First-principles data

DFT-PBEsol run on Pd5Au2O8 [P4_12_12], (111) facet finished: specific surface energy = 1.01 J m-2
DFT-r2SCAN run on holmium oxysulfate [C2/c], (20-1) facet finished: specific surface energy = 0.83 J m-2
r2SCAN+rVV10 run on HgAl2Se2 [R-3m], (0001) facet finished: specific surface energy = 0.12 J m-2
r2SCAN+rVV10 run on GeIr2S3 [P2_1], (10-1) facet finished: specific surface energy = 1.40 J m-2
DFT-r2SCAN run on germanium oxide [I4_1/amd], (112) facet finished: specific surface energy = 1.20 J m-2
DFT-r2SCAN run on OsPt7BeSi3 [R3m], (02-21) facet finished: specific surface energy = 1.88 J m-2
DFT-r2SCAN run on Fe8Co3Ga [P4/mmm], (112) surface finished: specific surface energy = 2.51 J m-2
DFT-r2SCAN run on Lu4C3 [I-43d], (211) facet (remark: may be polar) finished: specific surface energy = 1.76 J m-2
DFT-r2SCAN run on Rh3Bi2 [R-3m], (10-11) facet finished: specific surface energy = 0.88 J m-2
DFT-r2SCAN run on BiSbS3 [R3m], (11-20) facet finished: specific surface energy = 0.31 J m-2
r2SCAN+U run on NiPtO3 [R3c], (11-20) facet finished: specific surface energy = 1.95 J m-2
DFT-r2SCAN run on LiHf3AlC4 [R3m], (10-17) surface finished: specific surface energy = 1.63 J m-2